First-principles data

formula, space group, method, bulk modulus [GPa]
ordered Mg0.5Zn0.5SnO3, R3, rigid-ion Morse (force field), 149
LiAgCl2, Pmmn, PET-MAD-S 1.6 (machine-learned potential), 39
VMn7N2, P4/mmm, MACE-MPA-0 (machine-learned potential), 150
ordered In0.5Al0.5Sb, P-4m2, PET-MAD-S 1.6+D3(BJ) (machine-learned potential), 48